Computed values

monoclinic cesium copper tin oxide (CsCuSnO3) (space group C2/c) by r²SCAN+rVV10 → calculated band gap 1.09 eV
Na7CaSi8O7N9 (space group P1) by r²SCAN+rVV10 → density 2.98 g/cm³, energy above competing phases 26 meV/atom, cohesive energy 5.38 eV/atom
monoclinic gadolinium beryllium aluminum oxide (Gd3Be2AlO8) (space group P21/c) by r2SCAN (remark: the magnetic order is undecided) → magnetic moment 0.00 μB per atom
tetragonal samarium platinum germanide (SmPtGe) (space group I41md) by PBEsol → bulk modulus 121 GPa
tetragonal Zn3Hg3Se4S2 (space group P-4m2) by r²SCAN+rVV10 → density 6.70 g/cm³, energy above competing phases 47 meV/atom, cohesive energy 2.56 eV/atom
α-NiMoO4 (space group C2/m), (110) surface by r²SCAN+U+rVV10 (remark: about 1.2 eV less on a face of like energy) → semilocal ionisation energy 7.96 eV, semilocal electron affinity 4.86 eV
Sr2CdS3 (space group P2/m) by G₀W₀@r²SCAN (with r²SCAN's spin-orbit coupling added) → calculated least direct gap by G0W0 with spin-orbit coupling 3.70 eV, calculated excess of the least direct gap over the band gap by G0W0 with spin-orbit coupling 0.00 eV
hexagonal nickel indium tin antimonide (Ni21In14Sn5Sb2) (space group P6/mmm) by r2SCAN → density 8.56 g/cm³, energy above competing phases 40 meV/atom, cohesive energy 3.84 eV/atom, states at Fermi level 0.57 per eV per atom
rhombohedral sodium lutetium bismuth telluride (Na2LuBiTe4) (space group R-3m) by r²SCAN+rVV10 → bulk modulus 34 GPa
tetragonal lithium silver oxide (LiAgO) (space group I4/mmm) by r2SCAN → density 5.49 g/cm³, energy above competing phases -6 meV/atom, cohesive energy 3.55 eV/atom
tetragonal intermetallic NiPt6Al (space group P4/mmm) by r2SCAN → volume 14.4 Å³ per atom
tetragonal intermetallic Ti2CoAl3 (space group P-4m2) by r2SCAN → formation energy -0.47 eV per atom